Calculated properties

| compound | space group | functional | remark | ΔEf [eV per atom] |
|---|---|---|---|---|
| AlInCd3O6 | No. 160 | PBE+D3(BJ) | doubtful: it includes the strain energy of another functional's geometry | -1.4 |
| Cd2Si2Sb3I3 | No. 8 | LDA | - | -0.2 |
| GeFe2O4 | No. 227 | PBE | - | -1.2 |
| VTi2HfO8 | No. 35 | PBEsol | doubtful: it includes the strain energy of another functional's geometry | -3.0 |
| Ga5BN4Sb2 | No. 156 | PBEsol | - | -0.2 |
| WSbS3 | P3m1 | rev-vdW-DF2 | - | -0.1 |
| ordered Ga0.75In0.25Bi | No. 8 | revPBE+D3(BJ) | doubtful: it includes the strain energy of another functional's geometry | 0.1 |
| Rh7Eu4As6 | No. 229 | PBE+U | - | -0.7 |
| ordered Hg0.5Zn0.5Te | No. 186 | PET-MAD-S 1.6 (machine-learned potential) | - | -0.4 |
| Cr5Te8 | No. 164 | LAK | doubtful: it includes the strain energy of another functional's geometry | -0.3 |
| ReMoSe4 | No. 187 | rev-vdW-DF2 | - | -0.4 |
| SbGa2AlN4 | No. 156 | PBE | doubtful: it includes the strain energy of another functional's geometry | -0.2 |